Compound	Symmetry	Functional	Remark	net magnetic moment μ [μ_B/atom]
cesium rubidium gold iodide (CsRb3AuI3)	Pm-3m, #221	r2SCAN+rVV10	-	0.0
La-Ag-Sn compound LaAgSn	F-43m, #216	r²SCAN	-	0.0
nickel phosphide (NiP)	Fm-3m, #225	GGA-PBE	-	0.0
chalcopyrite ZnGeP2	I-42d	r2SCANh	-	0.0
SbI	C2/m, #12	optB86b-vdW	-	0.0
rubidium potassium rhodium oxide (Rb6K3Rh2O9)	P1, #1	r²SCAN	the magnetic order is undecided	0.0
Ce-Rh-In compound CeRh2In	I4/mmm, #139	GGA-PBE	-	0.1
Cu2ReO3(CN)3	R3, #146	r²SCAN	-	0.0